First-principles data

SrGe2O5 in Pbam, No. 55 / r2SCAN / V/N 11.6 Å³/atom
In3S4 in C2/m, No. 12 / r2SCAN / theoretical density 4.70 g/cm³ / crystal binding energy relative to isolated atoms 3.43 eV/atom
MoTeSe in Pbca, No. 61 / HSE06+D3 (remark: relaxed again to a c axis 15% shorter than its try's) / strongest IR-active phonon frequency from the HSE06 hybrid functional 283 1/cm / HSE06 integrated intensity of the strongest infrared band 79 km/mol per formula unit / summed intensity of all IR-active modes per unit volume with the HSE06 hybrid functional 3.91 km/mol per Å³ / HSE06 IR intensity ratio I_max/ΣI 32 % / maximum phonon frequency ω_max at Γ (HSE06, no NAC) 345 1/cm
InZnNS in R3m, No. 160 / HSE06 / calculated band gap 0.85 eV
Be3NiMoTa in R3m, No. 160 / r2SCAN / magnetic moment per atom 0.00 Bohr magnetons per atom
VAuS2 in P63/mmc, No. 194 / r2SCAN / magnetic moment per atom 0.00 Bohr magnetons per atom
MgAl3SiP5 in C222 / r2SCAN+rVV10 / rigidity modulus 46 GPa / tensile modulus 117 GPa
GaSr2 in Pnma, No. 62 / r2SCAN / formation energy from the elements -0.31 eV/atom